First-principles data

Calculations on Sn2GeSi (R3m) with DFT (PBE) yield an energy of formation of 0.07 eV/atom.

With DFT (PBE), we obtain for GaAl3P3As (Pmm2, No. 25) an energy of formation of -0.54 eV/atom.

Calculations on Ho8FeRh4B12 (C2/m, No. 12) with DFT (PBE) yield an energy of formation of -0.41 eV/atom.

Calculations on ZrNF (F-43m) with rSCAN yield an energy of formation of -2.67 eV/atom.

Calculations on SrAu2S4 (I41/a, No. 88) with SevenNet-0 (machine-learned potential) yield an energy of formation of -0.60 eV/atom.

With DFT (LDA), we obtain for MgTl2C2 (P-3m1, No. 164) (remark: doubtful: it includes the strain energy of another functional's geometry) an energy of formation of 1.30 eV/atom.

Calculations on BiSbO2S2 (Cmmm, No. 65) with DFT (PBE) yield an energy of formation of -0.45 eV/atom.

With DFT (PBE), we obtain for La2YAlO6 (P3m1) an energy of formation of -3.09 eV/atom.

With DFT (PBEsol), we obtain for NiCuIn (P3m1) an energy of formation of 0.10 eV/atom.

Calculations on In3Cu3Sb2 (Pmm2) with DFT (PBE) (remark: doubtful: it includes the strain energy of another functional's geometry) yield an energy of formation of 0.15 eV/atom.

With PBE+U, we obtain for Co2In2O5 (P63/mmc, No. 194) an energy of formation of -1.61 eV/atom.

Calculations on orthorhombic barium chloride with optB88-vdW (remark: doubtful: it includes the strain energy of another functional's geometry) yield an energy of formation of -2.87 eV/atom. When it is measured, the formation enthalpy is -205.6 kcal/mol (298 K).